DFT results

BaW6Br3Cl11 (P31c), (10-12) surface by r2SCAN meta-GGA => surface energy per unit area 0.2 J/m2
trigonal MoTe3O9(10-10) (P31c, No. 159) by r2SCAN+rVV10 => surface energy per unit area 0.6 J/m2
cuprite cuprous oxide(211) by r2SCAN meta-GGA (remark: may be polar) => surface energy per unit area 1.1 J/m2
rhombohedral K7Th6F31(4-3-11) (R3, No. 146) by r2SCAN meta-GGA => surface energy per unit area 0.5 J/m2
orthorhombic HoScZn(102) (Pnma, No. 62) by DFT (PBEsol) => surface energy per unit area 1.4 J/m2
tetragonal InSnSbO6(210) (P4_2nm, No. 102) by r2SCAN meta-GGA (remark: may be polar) => surface energy per unit area 1.5 J/m2
tetragonal YCu2Si2(101) (I4/mmm, No. 139) by DFT (PBEsol) => surface energy per unit area 1.8 J/m2
rhombohedral NaSc3S4(0001) (R-3m, No. 166) by r2SCAN meta-GGA => surface energy per unit area 0.7 J/m2